{"compound": "Sc₃Zr₂Co₂", "system": "(001) slab, ca. 15 Å thick, in the ordered crystal's own setting, outermost Sc sites occupied by Y", "method": "HSE06", "calculated band gap [eV]": 0.00}
{"compound": "V5Cr3", "space_group": "P4/mmm", "system": "(110) surface, 10.2 Å film", "method": "r²SCAN+rVV10", "work function [eV]": 4.95}
{"compound": "KFeMo₂O₈", "space_group": "P-3, #147", "system": "neutral missing molybdenum atom (V_Mo), 36-atom simulation cell", "method": "PBEsol", "remark": "doubtful: two programs disagree under PBEsol", "calculated widest gap near the Fermi level [eV]": 0.418}
{"compound": "Sc₂Pt₄AlGe(010) slab", "space_group": "Amm2, #38", "system": "film thickness 7.0 Å", "method": "r²SCAN+SOC", "density of states within about 0.2 eV of the Fermi level [states/eV per atom]": 0.416}
{"compound": "LiCaBi(100) slab", "space_group": "Pnma, #62", "system": "film thickness 3.8 Å", "method": "HSE12s", "electron affinity [eV]": 1.90}
{"compound": "Ti2Co2NiSi4", "space_group": "P-3m1", "system": "Cu substituting for Co, 25% Cu", "method": "MS-PBEl", "remark": "doubtful: the average over energy may be far from the value at the Fermi level itself, and can even change the other way", "density of states within about 0.4 eV of the Fermi level [states/eV per atom]": 0.404}
{"compound": "Nb4InGaC2", "space_group": "P-6m2", "system": "neutral In vacancy, 32-atom cell", "method": "TM", "density of states within about 0.4 eV of the Fermi level [states/eV per atom]": 0.460}
{"compound": "Cu₇GaSi₂(100) slab", "space_group": "I4/mmm, #139", "system": "film thickness 7.9 Å", "method": "r²SCAN+SOC", "remark": "doubtful: it includes the strain energy of another functional's geometry", "surface energy [J/m²]": 1.16}
{"compound": "CaMgTi₂O₆", "space_group": "R3, #146", "system": "copper at the magnesium position (Cu_Mg), 1-in-4 replacement", "method": "PBEsol", "net spin moment of the cell [μB]": 1, "largest spin moment on one atom [μB]": 0.602}
{"compound": "CoNiAs", "space_group": "Pnma, #62", "method": "r²SCAN", "density of states within about 0.4 eV of the Fermi level [states/eV per atom]": 0.574}
{"compound": "Sc4C2SbP", "space_group": "P-6m2", "system": "Bi substituting for Sb, 1 in 4", "method": "r²SCAN+SOC", "remark": "doubtful: it includes the strain energy of another functional's geometry", "substitution energy [eV]": 0.29}
{"compound": "La₄N₂O", "system": "(11-20) slab, approximately 9 Å thick, indexed in the unit cell of the ordered structure", "method": "PBEsol", "lattice constant a [Å]": 6.275, "lattice constant b [Å]": 12.79, "mean distance to the nearest neighbour [Å]": 2.371, "height between the outermost atoms [Å]": 7.478}